Calculated properties

## HfSSe [P3m1], Zr dopant on a Hf site (ZrHf), 1 of 9 replaced
PBE+D3(BJ) results
length of lattice vector a: 3.659 Å
c lattice constant: 5.922 Å
average distance from the impurity site to the 6 nearest atoms: 2.621 Å
ΔV_atom/V_atom: 0.115 %

## Zn2SeTe [R3m], Sb dopant on a Zn site (SbZn) (next to 1 Se and 3 Te), 1 of 14 replaced
r²SCAN results
substitution energy E_sub: 3.42 eV

## marcasite FeTe2, (001) slab, film thickness 11.5 Å
GGA-PBEsol results
remark: doubtful
density of states within about 0.2 eV of the Fermi energy: 0.711 states/eV per atom

## B1 CaS, (001) slab, film thickness 14.1 Å
PW91 results
surface energy γ: 0.43 J/m^2

## Co3Cu [C2/m]
GGA-PBEsol results
density of states within about 0.4 eV of the Fermi energy: 0.942 states/eV per atom
DOS spin polarization near E_F: -64.41 %
maximum local spin moment: 1.704 μB

## ω-Ti, (0001) slab, film thickness 10.4 Å
GGA-PBEsol results
density of states within about 0.2 eV of the Fermi energy: 1.397 states/eV per atom

## Al4C3 [C2/m], Zn dopant on an Al site (ZnAl) (site 1 of 2), doped at 1 in 16, biaxially strained by +1.2% in the (11-20) plane
GGA-PBE results
calculated max. energy gap near E_F: 0.981 eV
calculated energy separation between the highest filled and lowest empty states: 0.000 eV
measured: undoped Al4C3 (R-3m): band gap = 3.0 eV (approximate value)

## Ag [R-3m], (0001) slab, film thickness 7.3 Å
EAM (force field) results
surface energy γ: 0.90 J/m^2
measured: Ag (Fm-3m): mean surface energy = 1.14 J/m² (crystal-vapour)

## B1 HfC, (110) slab, film thickness 6.5 Å
DFT-LDA results
density of states within about 0.2 eV of the Fermi energy: 0.266 states/eV per atom

## LiMg2Ag [Fm-3m], (110) slab, film thickness 11.8 Å
SevenNet-l3i5 (machine-learned potential) results
surface energy γ: 0.53 J/m^2

## Ti4C3 [C2/m], Pb dopant on a Ti site (PbTi) (site 1 of 2), biaxial ε_∥ = +3% on (10-10), 6.25% Pb
GGA-PBEsol results
length of lattice vector a: 5.969 Å
b: 3.623 Å
c lattice constant: 8.532 Å
average distance from the impurity site to the 4 nearest atoms: 2.295 Å
ΔV_atom/V_atom: 2.443 %

## Ga2Se3, thin (010)-oriented layer, ≈12-Å-thick layer
GGA-PBEsol results
ionisation energy: 5.46 eV